DFT results

PBEsol+DMFT predicts that Mg₂In₃MnS₈ (space group R-3m, rhombohedral) has a maximum long-time d-shell magnetic moment in the paramagnetic phase of 3.983 Bohr magnetons and a maximum short-time (τ = 0) d-shell moment of 4.106 Bohr magnetons. PBEsol+DMFT predicts that a substitutional Zn impurity at the Co site (site 1 of 4) in Fe₃Co₇ (space group P-6m2, hexagonal) (14.3% Zn substitution) has a maximum long-time d-shell magnetic moment in the paramagnetic phase of 1.293 Bohr magnetons and a maximum short-time (τ = 0) d-shell moment of 2.146 Bohr magnetons. PBEsol+DMFT predicts that C substituting for P in CrPd5P (space group P4/mmm) (1 in 4) has a maximum long-time d-shell magnetic moment in the paramagnetic phase of 4.144 Bohr magnetons and a maximum short-time (τ = 0) d-shell moment of 4.266 Bohr magnetons. PBEsol+DMFT gives a substitutional Sb impurity at the Co site in B2 CoAl (1 out of 16) a maximum long-time d-shell magnetic moment in the paramagnetic phase of 0.299 Bohr magnetons and a maximum short-time (τ = 0) d-shell moment of 1.361 Bohr magnetons. PBEsol+DMFT gives a neutral N interstitial defect in Fe₆GaGe (space group P-6m2, hexagonal) (24-atom simulation cell) a maximum long-time d-shell magnetic moment in the paramagnetic phase of 1.763 Bohr magnetons and a maximum short-time (τ = 0) d-shell moment of 2.317 Bohr magnetons. PBEsol+DMFT predicts that Ti3MnPd4 (space group P4/mmm) has a maximum long-time d-shell magnetic moment in the paramagnetic phase of 0.291 Bohr magnetons, a maximum short-time (τ = 0) d-shell moment of 1.887 Bohr magnetons and a quasi-particle mass in units of the bare band mass of 1.184. PBEsol+DMFT predicts that Cu substituting for Cr in TaCrB4 (space group P6/mmm) (1 in 4) has a maximum long-time d-shell magnetic moment in the paramagnetic phase of 0.907 Bohr magnetons and a maximum short-time (τ = 0) d-shell moment of 2.087 Bohr magnetons. PBEsol+DMFT predicts that CoSeBr (space group Pmmn, orthorhombic) has a maximum long-time d-shell magnetic moment in the paramagnetic phase of 0.171 Bohr magnetons, a maximum short-time (τ = 0) d-shell moment of 1.360 Bohr magnetons and a quasi-particle mass in units of the bare band mass of 1.505. PBEsol+DMFT gives a substitutional Cr impurity at the S site in GaS (space group R-3m, rhombohedral) (7.14% Cr substitution) a maximum long-time d-shell magnetic moment in the paramagnetic phase of 4.434 Bohr magnetons and a maximum short-time (τ = 0) d-shell moment of 4.504 Bohr magnetons. PBEsol+DMFT predicts that a (001) film of Ta4Mo (about 8 Å thick ({100} on the underlying cubic axes), with Zr for the outermost Ta) has a maximum long-time d-shell magnetic moment in the paramagnetic phase of 0.093 Bohr magnetons, a maximum short-time (τ = 0) d-shell moment of 1.696 Bohr magnetons and a quasi-particle mass in units of the bare band mass of 1.011. PBEsol+DMFT predicts that a neutral vacant Co site (11-fold site) in Co₂PtCu₄Al₃ (space group P3m1, trigonal) (30-atom simulation cell) has a maximum long-time d-shell magnetic moment in the paramagnetic phase of 0.866 Bohr magnetons and a maximum short-time (τ = 0) d-shell moment of 1.595 Bohr magnetons. PBEsol+DMFT predicts that Hf₃Co₂Zn₃ (space group P-62m, hexagonal) has a maximum long-time d-shell magnetic moment in the paramagnetic phase of 0.071 Bohr magnetons, a maximum short-time (τ = 0) d-shell moment of 1.396 Bohr magnetons and a quasi-particle mass in units of the bare band mass of 1.097. PBEsol+DMFT predicts that BaCaMn₂O₅ (space group P4/mmm, tetragonal) (remark: not the ground state) has a maximum long-time d-shell magnetic moment in the paramagnetic phase of 3.836 Bohr magnetons and a maximum short-time (τ = 0) d-shell moment of 3.930 Bohr magnetons. PBEsol+DMFT gives a substitutional Cu impurity at the Ag site in Hf₄CoAg (space group P4/mmm, tetragonal) (1 out of 4) a maximum long-time d-shell magnetic moment in the paramagnetic phase of 0.543 Bohr magnetons and a maximum short-time (τ = 0) d-shell moment of 1.512 Bohr magnetons. PBEsol+DMFT gives Ir₈Rh₂Co(100) (space group C2/m, monoclinic) (13.2 Å thin film) a maximum long-time d-shell magnetic moment in the paramagnetic phase of 0.559 Bohr magnetons, a maximum short-time (τ = 0) d-shell moment of 1.590 Bohr magnetons and a quasi-particle mass in units of the bare band mass of 1.198. PBEsol+DMFT gives a substitutional B impurity at the C site in HgCoC₄N₄Se₄ (space group I-4, tetragonal) (25% B substitution) a maximum long-time d-shell magnetic moment in the paramagnetic phase of 3.580 Bohr magnetons and a maximum short-time (τ = 0) d-shell moment of 3.639 Bohr magnetons.